ordered Mg₀.₃₇₅Zn₀.₆₂₅S in P3m1, N replacing S (site 5 of 8), 1 in 24; DFT-LDA (remark: doubtful); net spin moment of the cell 0.482 μB; largest spin moment on one atom 0.245 μB
ScAgCuIn intermetallic in F4̄3m, Co replacing Cu, 1 in 8; r²SCAN (remark: doubtful); net spin moment of the cell 1.515 μB
BaN₃Cl in P2₁/m, neutral N vacancy (2-fold site), 30-atom cell; GGA-PBEsol; net spin moment of the cell 1 μB
lanthanum iron copper oxide (LaFe₄Cu₃O₁₂) in Im3̄, neutral La-on-Cu antisite, 40-atom cell; HSE (remark: doubtful); net spin moment of the cell 30 μB; largest spin moment on one atom 3.880 μB
CoCuIn₂ intermetallic in P4/mmm, neutral Co vacancy, 32-atom cell; r²SCAN (remark: doubtful); net spin moment of the cell 0.790 μB
magnesium zinc sulfide (Mg₃Zn₄S₇) in Cm, neutral Zn vacancy (site 3 of 4), 42-atom cell; DFT-LDA (remark: doubtful: the moment doesn't fit the electron count, so bands are partly filled on this k-mesh); net spin moment of the cell 1.718 μB; largest spin moment on one atom 0.295 μB
dilithium cuprate in C2/m, S replacing O, 1 in 12; r2SCAN+D4; net spin moment of the cell 6 μB; largest spin moment on one atom 0.643 μB
Cs2CuMnCl6 in I4/mmm, neutral Cs vacancy, 30-atom cell; DFT-LDA; net spin moment of the cell 11 μB; largest spin moment on one atom 4.105 μB
potassium gallium selenide (KGaSe₂) in C2/c, As replacing Se, 1 in 16; GGA-PBEsol; net spin moment of the cell 1 μB; largest spin moment on one atom 0.373 μB
LaAlGeO₅ in C2/c, neutral La vacancy, 32-atom cell; AM05; net spin moment of the cell 3 μB; largest spin moment on one atom 0.733 μB
Ga₃Al₃P₄As₂ in Cm, neutral Al vacancy (next to 4 P), 36-atom cell; r²SCAN (remark: doubtful: the moment doesn't fit the electron count, so bands are partly filled on this k-mesh); net spin moment of the cell 1.222 μB; largest spin moment on one atom 0.371 μB
magnesium molybdenum fluoride (MgMoF₆) in R3̄, Ta replacing Mo, 1 in 4; TM; net spin moment of the cell 7 μB; largest spin moment on one atom 1.981 μB
potassium rhodium oxide (KRhO₂) in R3̄m, N replacing O, 7.14% N; TASK; net spin moment of the cell 1 μB; largest spin moment on one atom 0.315 μB
titanium selenide (TiSe₅) in Cmcm, Bi replacing Se (3-fold site), 3.33% Bi; r2SCAN+D3(BJ)-ATM (remark: doubtful: the moment doesn't fit the electron count, so bands are partly filled on this k-mesh); net spin moment of the cell 0.679 μB; largest spin moment on one atom 0.155 μB
beta-CuCNS in P6₃mc, Rh replacing Cu, 25% Rh; GGA-PBEsol (remark: doubtful); net spin moment of the cell 0.250 μB; largest spin moment on one atom 0.156 μB
ordered Cd₀.₆Zn₀.₄S in C2, P replacing S (site 2 of 3), 10% P; HSE (remark: doubtful); net spin moment of the cell 0.000 μB; largest spin moment on one atom 0.001 μB
cesium gadolinium sulfide (CsGdS₂) in R3̄m, neutral Cs vacancy, 28-atom cell; r²SCAN; net spin moment of the cell 48 μB; largest spin moment on one atom 7.003 μB
cesium barium thorium sulfide (Cs₂BaThS₄) in P2/m, neutral Cs vacancy (site 1 of 2), 32-atom cell; r²SCAN (remark: doubtful); net spin moment of the cell 0.495 μB; largest spin moment on one atom 0.043 μB
LaPO4 in P21/c, neutral La vacancy, 24-atom cell; PBEsol+SOC; net spin moment of the cell 2.994 μB; largest spin moment on one atom 0.389 μB; largest orbital moment on one atom, in size 0.004 μB
LiLuSTe in P3m1, Cl substituting for Te, 1 in 9; DD-RSH-CAM (remark: doubtful); net spin moment of the cell 1 μB
strontium zirconium manganese oxide (Sr₂ZrMnO₆) in Fm3̄m, F replacing O, 1 in 24; r2SCAN+rVV10 (remark: not the ground state; doubtful: the cell isn't fully relaxed); net spin moment of the cell 13 μB; largest spin moment on one atom 3.380 μB
yttrium thallium indium bromide (YTl₂InBr₆) in R3, Cd replacing Tl (site 2 of 2), 1 in 6; r²SCAN; net spin moment of the cell 1 μB; largest spin moment on one atom 0.492 μB
Bi₅SbS₃Te₆, neutral Bi-on-S antisite (site 2 of 3) in a sheet, 30-atom cell; r2SCAN+D3(BJ)-ATM (remark: doubtful: the moment doesn't fit the electron count, so bands are partly filled on this k-mesh); net spin moment of the cell 0.611 μB; largest spin moment on one atom 0.105 μB
pyrite platinum dinitride, Mn replacing Pt, 12.5% Mn; MGGAC; net spin moment of the cell 3.002 μB; largest spin moment on one atom 3.243 μB